## TiNiZn5 in P4/mmm, No. 123
r2SCAN results
unit-cell edge length a: 4.082 Å
unit cell dimension c: 6.104 Å
ρ: 7.078 g/cc
average nearest-neighbor distance ⟨dNN⟩: 2.496 Å
minimum distance from Zn to its nearest neighbors: 2.417 Å
longest Zn–neighbour distance in the first coordination sphere: 2.886 Å